DFT results

When a neutral vacant Si site (Vac<sub>Si</sub>) (site 1 of 3) in Si<sub>7</sub>C (I-42m) (32-atom supercell) is calculated with r2SCAN, the calculated width of the largest electronic gap close to E<sub>F</sub> is 0.331 eV and the calculated occupied-unoccupied gap is 0.000 eV.